Calculated properties

orthorhombic barium lanthanum ruthenium antimonide (Ba₂LaRu₆Sb₆) (space group Fmmm) by DFT-PBEsol (remark: doubtful: it relaxed to a cell whose proportions differ from the given one's by over 8%) → volume 22.6 Å³/atom
6H-PbI₂, 2D sheet, 2 layers by PBE0@PBE → ionisation energy 7.16 eV
WTiC2 (space group P31m) by TM → DOS within ~0.4 eV of EF 0.451 states/eV per atom
tetragonal niobium cobalt carbide (NbCoC₂) (space group P4/mmm) by r²SCAN+rVV10 → DOS within ~0.4 eV of EF 0.429 states/eV per atom
hexagonal tungsten phosphide (WP) (space group P6̄m2) by DFT (r2SCAN) → a-axis lattice constant 3.236 Å, lattice parameter c 3.193 Å, density ρ 12.32 g/cm^3, average nearest-neighbour interatomic distance 2.457 Å, average distance between P and its 6 nearest neighbours 2.457 Å; vs lab value: WP (MnP type, Pnma): density 12.06 g/cm³ (direct density measurement)
NaHgPbSb (space group F-43m) by DFT (LDA) → bulk modulus K 44 GPa
cubic RhPdNiAl intermetallic (space group F4̄3m), point defect Cu_Ni, 1 in 8 by DFT-PBEsol → DOS within ~0.4 eV of EF 1.083 states/eV per atom, spin polarisation of the electronic states near the Fermi level -40.72 %, total spin magnetic moment of the cell 5.947 Bohr magnetons, maximum atom-resolved spin moment 0.597 Bohr magnetons
monoclinic iridium cobalt germanide (Ir₂CoGe₄) (space group C2/m), (110) facet, 9.8 Å film by BEEF-vdW (remark: doubtful: it includes the strain energy of another functional's geometry) → γ_surf 1.41 J/m^2
Co₂Ni intermetallic, (001)-oriented slab, about 10 Å thick ({100} on the underlying cubic axes) by hybrid DFT (HSE06) (remark: doubtful) → spin polarisation of the electronic states near the Fermi level -9.04 %
monoclinic lanthanum platinum copper germanide (La₂PtCuGe₄) (space group C2) by hybrid DFT (HSE06) → DOS within ~0.4 eV of EF 0.268 states/eV per atom
monoclinic lanthanum iridium oxide (La₅Ir₂O₁₂) (space group C2/m), point defect Ru_Ir, 1 in 4 by DFT (r2SCAN) → DOS within ~0.4 eV of EF 0.173 states/eV per atom, spin polarisation of the electronic states near the Fermi level -18.70 %, total spin magnetic moment of the cell 0.991 Bohr magnetons, maximum atom-resolved spin moment 1.165 Bohr magnetons
rhombohedral barium silver nitride (Ba₆AgN) (space group R3̄), point defect Cᵢ⁰, 32-atom cell, from the pure elements by DFT-PBEsol → defect formation energy -0.04 eV